Computed values

At the HSE12 level, the (0 1 0) surface plane of In₂AlAs₂Sb (Cm, monoclinic) (10.8 Å film) shows a calculated minimum direct energy gap of 1.849 eV.
According to DFT-PBEsol, the (112̄0) surface plane of Ca₂MgO₃ (P3̄m1, trigonal) (6.5 Å film) has a calculated minimum direct energy gap of 2.437 eV.
At the HSEsol level, the (100) surface of K2SnBr4 (C2/m) (12.4 Å film) shows a calculated minimum direct energy gap of 3.720 eV.
According to HSE06@PBE, the (0 0 1) surface plane of ordered Ge₀.₅Si₀.₅O₂ (P2₁/c, monoclinic) (4.7 Å film) has a calculated minimum direct energy gap of 6.256 eV.